Calculated properties

Task: estimate the r2SCAN+rVV10 result for Si on Te's site in Mg3CdTe4 in P-43m (an ordered alloy) (remark: the spin is unsure).
Answer: Si local moment for q = -1 (PAW sphere) 0.21 μB

Q: What does r2SCAN+rVV10 on rev-vdW-DF2 geometries give for an ordered monolayer of the alkyne C12H5F17 (R-C≡CH → RCC* + ½ H2, R = 1H,1H,2H,2H-perfluorodecyl) on bare Cu(100) (2.25 molecules per nm², 1 per cell) (remark: not checked against measurements)?
A: The SAM formation energy per molecule vs the unfunctionalized surface and gas-phase precursor (negative if exothermic) is -2.23 eV and the substrate workfunction (WF) before SAM deposition is 4.65 eV.

Q: What does r2SCAN meta-GGA give for an O atom (bonded to 2 Ga and 1 Zn; 2.49 Å from the defect) at an O vacancy holding two H (charge 0; as two H on metals; the missing O was bonded to 3 Ga; nearest metals Ga at 1.7 Å, Ga at 1.9 Å, Ga at 2.3 Å, Ga at 3.3 Å and Ga at 3.4 Å) in amorphous Ga-Zn-O with Ga:Zn = 5:1 (remark: not checked against measurements; a learned potential made the glass; with the core hole its sign may differ)?
A: The O 1s binding energy shift in the initial-state approximation, relative to the O mean in the pristine film is 0.49 eV and the initial-state O 1s core-level binding energy shift relative to the same atom in the defect-free structure is -0.09 eV.

Q: What does r2SCAN+rVV10//PBE0-D3(BJ) give for the gas-phase reaction cyclo[CH2CH2CHCHCHCHCHCH] → cyclo[CCCH2CH2CHCHCHCH] + H2 (remark: not checked against measurements)?
A: The molar reaction enthalpy at 298 K is 138.0 kJ mol⁻¹.

Q: What does binary-encounter-Bethe (BEB) theory on G0W0 levels//ωB97X-D3(BJ) give for gaseous PH2(NEtMe) (name: (ethylmethylamino)phosphine) (remark: this method missed its lab check)?
A: The peak value of the total electron ionisation cross-section Q_ion is 15.9 Å².

Q: What does HSE06-D3(BJ) on r2SCAN+rVV10 geometries give for a bilayer of SnSSe (S-Sn-Se from the bottom) on ZrS2 in AbC CaB stacking (sites lettered from the bottom, anions in capitals, strained to a common lattice) (remark: not checked against measurements; sensitive to the layer spacing, which this method didn't relax)?
A: The ΔE_stack vs. AbC AbC is 119.68 meV per unit cell.

Task: estimate the r2SCAN on r2SCAN+rVV10 geometries result for 2H-MoTe2 (P63/mmc) with F on 1% of the Te sites (2.6×10²⁰ cm⁻³) (bulk layered crystal, periodic array of neutral dopants, at the undoped r2SCAN+rVV10 lattice, site symmetry m, no spin-orbit coupling) (remark: not checked against measurements; another form is close in energy, and other methods may prefer it).
Answer: magnetic moment per impurity atom 1 μB, local magnetic moment of F 0.03 μB and magnetic moment on the neighbours of F 1.01 μB

Task: estimate the r2SCAN+rVV10 result for HfO2:Sc (Pca2₁, 12.5% cation-site substitution, 3.12% of O sites vacant for charge balance) ((001) film at 0% biaxial strain, one quasi-random Hf28Sc4O62 cell, uniform polarization reversal with the polar and spacer layers swapping roles) (remark: not checked against measurements).
Answer: ΔE_sw (switching barrier) 60.2 meV per formula unit, ΔE between final and initial polarization states, E_final − E_initial, with dopants kept on their original sites 29.1 meV per formula unit and P_s = ΔP/2 along the c axis 45.1 μC cm⁻²

Task: estimate the r2SCAN with HSE06 band edges result for interstitial Na in InAl3P4 in P-43m (an ordered alloy) (remark: a lower state may be missing).
Answer: highest stable defect charge state 1 e and lowest stable net charge 0.00 e

Q: What does LDA on r2SCAN+rVV10 geometries give for a short-circuited Ru(0001)/Hf0.5Zr0.5O2(111)/Ru(0001) capacitor with a polar Pca2_1 film (6 cation planes thick, ordered alloy, hcp Ru strained to fit the film, abrupt single-domain model, polarization counted from cubic fluorite, with Sn in place of all the outermost cations at its top interface, polarized toward the top interface) (remark: not checked against measurements)?
A: The internal electric field along the film normal (positive along the polarization) is 2.3 MV/cm.

Task: estimate the DD-r2SCAN result for an Au_Si-S_Si pair in diamond cubic elemental silicon in Fd-3m (in its lowest form at each charge).
Answer: (0/-) charge transition level above the VBM 0.98 eV, linear pressure coefficient of ε(0/-1) − E_VBM -5 meV/GPa and ∂(E_CBM − ε(0/-1))/∂P -12 meV/GPa

Q: What does r2SCAN with HSE06 band edges give for the point defect Mo_i in ordered Ga0.25Al0.75P in P-43m (an ordered alloy) (remark: a lower state may be missing; a further charge may be stable; a charge may not be stable)?
A: The highest stable defect charge state is 3 e.

Task: estimate the RPBE//rev-vdW-DF2 result for cyclo[CCHCHCHCHCH]* → CHCHCHCHCHC* on Co(0001).
Answer: reaction barrier measured from the adsorbed reactant 0.76 eV

Q: What does HSE06 hybrid DFT give for C on Si's site next to Hf on Si's site in beta-Si3N4 in P63/m (charge -3, spin 1/2, about C1 symmetry, nucleus: N with 1 C at 1.38 Å, 1 Si at 1.70 Å and 1 Hf at 2.03 Å, 1.38 Å from the atom with the most spin)?
A: The ¹⁴N principal hyperfine coupling constant (smallest in magnitude) is -6.34 MHz, the nitrogen-14 hyperfine interaction tensor eigenvalue with the middle absolute value is -6.95 MHz, the largest-magnitude principal value of the ¹⁴N hyperfine tensor is 7.89 MHz and the core-polarization contribution to the ¹⁴N isotropic hyperfine coupling constant is -4.01 MHz.

Task: estimate the r2SCAN meta-GGA result for monoclinic (P21/c) Hf0.5Zr0.5O2 with Er on 6.25% of the cation sites and compensating vacancies on 1.56% of the O sites (clamped to the polar phase's (111) plane at 0% biaxial strain, in its own lowest orientation, one quasi-random Hf15Zr15Er2O63 cell) (remark: not checked against measurements; the monoclinic phase is strongly distorted; 4f levels left out).
Answer: calculated electronic band gap (counting any defect levels) 4.35 eV

Task: estimate the r2SCAN+rVV10//rev-vdW-DF2 result for MeCp–SiH2 bond breaking, cyclo[C(CH3)(SiH2)CHCHCHCH]* → (MeCp)* + SiH2*, on Si-terminated HfSi (210) (lattice parameters b < c < a) (remark: the same calculation in rev-vdW-DF2 missed its lab check).
Answer: reaction barrier measured from the adsorbed reactant 0.39 eV

Q: What does HSE06 on r2SCAN geometries give for an In atom (bonded to 5 O at 2.08 to 2.26 Å) in amorphous In-Ga-O with In:Ga = 2:1 (defect-free, quenched sample 6) (remark: such values missed their lab check, which had only other elements; a learned potential made the glass; the sign means little, as η is near 1)?
A: The C_Q (e²qQ/h) of ¹¹⁵In is -187 MHz.

Q: What does r2SCAN meta-GGA give for ruthenium monosilicide (RuSi) in Pm-3m (under a constant hydrostatic pressure of 4 GPa, in tension along [111], other stresses relaxed, stress and strain counted from the hydrostatic state)?
A: The length of the most stretched Ru–Si bond at 0% tensile strain is 2.511 Å, the length of the most stretched Ru–Si bond at 1% tensile strain is 2.536 Å, the length of the most stretched Ru–Si bond at 2.5% tensile strain is 2.574 Å, the length of the most stretched Ru–Si bond at 5% tensile strain is 2.637 Å and the length of the most stretched Ru–Si bond at 7.5% tensile strain is 2.700 Å.

Task: estimate the r2SCAN meta-GGA result for a Zn atom (bonded to 5 O at 2.02 to 2.10 Å) in amorphous In-Zn oxide (In:Zn = 2:1) (defect-free, quenched sample 3) (remark: such values missed their lab check; a learned potential made the glass).
Answer: ⁶⁷Zn C_Q 20.8 MHz and asymmetry parameter of the nuclear quadrupole interaction 0.28

Task: estimate the B3LYP-D4/C-PCM result for the second transition state in the aqueous oxidation of the Si-Si bond of SiF3-Si(SiH3)(GeH3)2 (a cluster model of SiGe) by HO2⁻ (3 further explicit waters, etchant at 1 mol/L, multistep oxidation; at this point: Si-O forms, Si-Si breaks, O-O breaks and H transfer).
Answer: silicon–silicon separation along the bond to the leaving group 2.483 Å and imaginary-mode frequency ν_i (magnitude) 436 cm^-1

Q: What does HSE06 hybrid DFT give for N at an O vacancy near the interface of amorphous Al2O3 with ZnO(11-20) (0.5 Å into the ZnO from interface 1) (remark: one site in one model; the defect moves or rebonds away from this site; its depth differs with its charge)?
A: The net spin moment, q = +4 is 1 μB, the closest-neighbor bond length of the N atom, to O, charge state +4 is 1.332 Å, the IAO atomic charge of N for the defect in charge state +4 is -0.07 e and the max. Hirshfeld spin per atom (N, q = +4) is 0.56 μB.

Q: What does DFT (PBEsol) give for ZrO2:Mg (Pca2₁, 6.25% cation-site substitution, 3.12% of O sites vacant for charge balance) ((001) film at +2% biaxial strain, one quasi-random Zr30Mg2O62 cell, uniform polarization reversal with oxygen crossing the cation planes, through Pbcm) (remark: not checked against measurements; includes an atom's hop to another site)?
A: The ΔE_sw (switching barrier) is 157.4 meV per formula unit, the ΔE between final and initial polarization states, E_final − E_initial, with dopants kept on their original sites is 20.1 meV per formula unit and the P_s = ΔP/2 along the c axis is 72.6 μC cm⁻².

Task: estimate the r2SCAN ΔSCF on r2SCAN+rVV10 geometries result for an O atom (bonded to C, and to Ge of the surface) of intact adsorbed acetone on clean Ge(100)-p(2×2) with buckled dimers (coverage 0.78 per nm²) (remark: not checked against measurements).
Answer: core-level O 1s binding-energy shift (relative to O bonded to C in gaseous acetone) -2.67 eV, initial-state part of the O 1s shift (relative to O bonded to C in gaseous acetone) 0.41 eV and final-state (screening) part of the O 1s shift (relative to O bonded to C in gaseous acetone) -3.08 eV

Task: estimate the HSE06 hybrid DFT result for an O vacancy with added H near the SiO2/Si(001) interface (0.5 Å into the amorphous SiO2 from interface 1) (remark: one site in one model; the defect moves or rebonds away from this site; not checked against measurements).
Answer: energy gained by binding H, relative to interstitial H 2.3 Å into a-SiO2, for E_F at the Si conduction-band edge 0.22 eV